{"formula": "(100) surface of silicon, initially bare with p(2×2) buckled dimers, after addition of 13.5 fluorine atoms per square nanometer", "case": "one impact of a neutral 25 eV H atom, incident along the normal, aimed at a point 0.1 Å from the highest Si atom, on a line that passes 1.30 Å from F 0.8 Å above the top and 1.50 Å from F 0.6 Å above the top, slab at 0 K, at the moment of the greatest force on the projectile", "xc": "r2SCAN", "remark": "not checked against measurements; the pseudopotentials make the closest collision's repulsion too low; one trajectory, not a mean", "potential energy U, with U = 0 for the slab at rest and the projectile infinitely far away [eV]": 24.22}
{"formula": "clean β-Si3N4 (0001) surface after reconstruction", "case": "one impact of a neutral 5 eV Cl atom, incident along the normal, aimed at a point 0.1 Å from the highest Si atom, on a line that passes 0.10 Å from Si 0.6 Å below the top and 1.66 Å from N at the top, slab at 0 K, at the moment of the greatest force on the projectile", "xc": "r2SCAN", "remark": "not checked against measurements; one trajectory, not a mean", "potential energy U, with U = 0 for the slab at rest and the projectile infinitely far away [eV]": 2.86}